r²SCAN+D3(BJ) gives Ba2Se5S (C2) (remark: doubtful: it includes the strain energy of another functional's geometry) an E_f of -1.2 eV per atom. r²SCAN+D3(BJ) predicts that Hf₃S₂SeTe₃ (No. 146) ((0001) plane strained biaxially by -1%) has an a-axis lattice constant of 6.548 Å, a c of 19.40 Å, a calculated density of 7.341 g/cm³, a mean nearest-neighbour distance of 2.658 Å, a shortest Hf nearest-neighbour distance of 2.532 Å and a d_max from Hf to its first coordination shell of 2.883 Å. LDA gives KNaAl2Si2 (P4mm) a V/N of 22 Å^3/atom. r2SCAN gives Rh₅Ni (No. 123) (under uniaxial strain of +2% in the [001] direction, other dimensions fixed) (remark: without LO-TO splitting) a highest-frequency Γ mode without LO–TO splitting of 237 cm⁻¹. HSE06 gives ZnHfS₃ (No. 167) a bulk modulus B of 94 GPa. DD-RSH-CAM gives Tl6WO12 (R-3) (on the lattice of Sc6WO12) a computed band-gap energy of 2.9 eV. PBEsol gives In₅As₄Sb (No. 119) a lowest zone-center optical phonon frequency (negative if imaginary) of 34.75 cm⁻¹. Measurements on unstrained GaSb (cubic, F-43m) find a thermal conductivity of 0.33 W/(cm K) (300 K). r2SCAN predicts that gallium antimonide (applied [001]–[110] shear of +3.6%) has a lowest zone-center optical phonon frequency (negative if imaginary) of 218.3 cm⁻¹, an orientation-averaged phonon thermal conductivity at 300 K of 35.25 W/(m·K) and a direction-averaged lattice contribution to the thermal conductivity at 300 K with every element isotopically pure of 36.14 W/(m·K).